{"compound": "monoclinic Y2Mn2B2C", "space_group": "C2/m", "method": "DFT (r2SCAN)", "interband imaginary permittivity ε″ at 3 eV": 13, "interband imaginary permittivity ε″ at 5 eV": 7.5}
{"compound": "rhombohedral tantalum(IV) sulfide (TaS2)", "space_group": "R-3m", "method": "r²SCAN+rVV10", "interband imaginary permittivity ε″ at 0.5 eV": 0.23, "interband imaginary permittivity ε″ at 0.75 eV": 0.58, "interband imaginary permittivity ε″ at 1 eV": 3.3, "interband imaginary permittivity ε″ at 1.25 eV": 9.4, "interband imaginary permittivity ε″ at 1.5 eV": 8.7, "interband imaginary permittivity ε″ at 2 eV": 7.2}
{"compound": "geversite (platinum diantimonide)", "method": "DFT (r2SCAN)", "interband imaginary permittivity ε″ at 3 eV": 28, "interband imaginary permittivity ε″ at 5 eV": 8.1}
{"compound": "tetragonal CaAuZnAl2", "space_group": "I4mm", "method": "DFT (r2SCAN)", "interband imaginary permittivity ε″ at 0.5 eV": 39, "interband imaginary permittivity ε″ at 0.75 eV": 21, "interband imaginary permittivity ε″ at 1 eV": 24, "interband imaginary permittivity ε″ at 1.25 eV": 25, "interband imaginary permittivity ε″ at 1.5 eV": 19, "interband imaginary permittivity ε″ at 2 eV": 18}
{"compound": "tetragonal BaCaAu2", "space_group": "P4/mmm", "method": "DFT (r2SCAN)", "interband imaginary permittivity ε″ at 0.5 eV": 42, "interband imaginary permittivity ε″ at 0.75 eV": 30, "interband imaginary permittivity ε″ at 1 eV": 18, "interband imaginary permittivity ε″ at 1.25 eV": 8.1, "interband imaginary permittivity ε″ at 1.5 eV": 5.2, "interband imaginary permittivity ε″ at 2 eV": 4.3}
{"compound": "YCuZn", "space_group": "C2/m", "method": "DFT (r2SCAN)", "interband imaginary permittivity ε″ at 3 eV": 8.0, "interband imaginary permittivity ε″ at 5 eV": 5.8}
{"compound": "hexagonal Zr4SbN2S", "space_group": "P-6m2", "method": "DFT (r2SCAN)", "interband imaginary permittivity ε″ at 3 eV": 12, "interband imaginary permittivity ε″ at 5 eV": 7.1}
{"compound": "orthorhombic Mg6Pt5Au", "space_group": "Cmmm", "method": "DFT (r2SCAN)", "interband imaginary permittivity ε″ at 0.5 eV": 33, "interband imaginary permittivity ε″ at 0.75 eV": 27, "interband imaginary permittivity ε″ at 1 eV": 21, "interband imaginary permittivity ε″ at 1.25 eV": 18, "interband imaginary permittivity ε″ at 1.5 eV": 16, "interband imaginary permittivity ε″ at 2 eV": 16}
{"compound": "Y3InN", "space_group": "Pm-3m", "method": "DFT (r2SCAN)", "interband imaginary permittivity ε″ at 3 eV": 9.8, "interband imaginary permittivity ε″ at 5 eV": 6.2}
{"compound": "orthorhombic InGa5", "space_group": "Immm", "method": "DFT (r2SCAN)", "interband imaginary permittivity ε″ at 3 eV": 9.3, "interband imaginary permittivity ε″ at 5 eV": 1.8}
{"compound": "Sr2MgIn4Al3", "space_group": "P-4m2", "method": "DFT (r2SCAN)", "interband imaginary permittivity ε″ at 3 eV": 19, "interband imaginary permittivity ε″ at 5 eV": 3.8}
{"compound": "ZrNiGa", "space_group": "P-62m", "method": "DFT (r2SCAN)", "interband imaginary permittivity ε″ at 3 eV": 18, "interband imaginary permittivity ε″ at 5 eV": 10}